formula; system; functional; remark; result
isolated H⁰–Pb⁰ atom pair; lowest-lying state found, measured from the free-atom dissociation limit; scalar-relativistic Hartree-Fock; not checked against measurements; "V(r = 0.07 Å) 8794.0 eV; V(r = 0.1 Å) 5002.0 eV; V(r = 0.125 Å) 3410.0 eV; V(r = 0.15 Å) 2428.3 eV; V(r = 0.2 Å) 1353.0 eV; V(r = 0.25 Å) 837.7 eV"
loss of one H atom from adsorbed CH2CH2CH2C to the Ru(0001) surface, leaving CHCH2CH2C* and H*; -; optB88-vdW//rev-vdW-DF2; the same calculation in rev-vdW-DF2 missed its lab check; activation energy from the adsorbed reactant 0.46 eV
clean Si(001)-2×1, strained by +3.0% in its plane; reaction Al (adatom) + Si (top layer) → Al (top layer) + Si (adatom) (an adatom's exchange into the top layer), 2.51 nm² cell; transition-state theory on HSE06-D3(BJ)//r2SCAN+rVV10; "not checked against measurements; a bare dimer is flat rather than buckled in some state; its electronic state is in doubt; on this stretched face a flat dimer may be lower"; "decadic logarithm of the kinetic constant for passing over the barrier, k in s⁻¹, at 400 °C 6.9; decadic logarithm of the kinetic constant for passing over the barrier, k in s⁻¹, at 600 °C 8.3; decadic logarithm of the kinetic constant for passing over the barrier, k in s⁻¹, at 800 °C 9.2; decadic logarithm of the kinetic constant for passing over the barrier, k in s⁻¹, at 1000 °C 9.8"
methyl-terminated amorphous SiO2 with residual OH (2.8 Si-CH3 and 1.4 OH per nm²), a model of SiOCH; "reaction [CHO2]* + Ru(tmm)(CO)3 → [CHO2]Ru(tmm)(CO)2* + CO (Ru(tmm)(CO)3 = tricarbonyl(trimethylenemethane)ruthenium) at a full inhibitor layer of HCOOH (bound by HCOOH + OH* → CHO2* + H2O; 1.4 per nm²), less one molecule per cell,, supercell area 1.45 nm², p_gas = 10 Pa"; transition-state theory on ωB97M-V//r2SCAN+rVV10; "not checked against measurements; from a constrained structure, not a true saddle; one patch of a glass that a learned potential made; the slab may have a lower form; with estimated vibrations"; "log10 of net reaction events per site per second at 150 °C, disregarding competing reactions -17.4; log10 of net reaction events per site per second at 250 °C, disregarding competing reactions -14.2; log10 of net reaction events per site per second at 350 °C, disregarding competing reactions -12.0"